Simulation summary

| Compound | Space group | Theory | Remark | Result | measured |
|---|---|---|---|---|---|
| Sn | P6₃/mmc | DFT-PBE | doubtful | density 5.366 g/cc | Sn (I41/amd): density 7.287 g/cm³ (298 K) |
| Co₃Ge₂Ni₂Si₃ | Cmmm | DFT-PBE | doubtful: it includes the strain energy of another functional's geometry | E_form -0.26 eV/atom | - |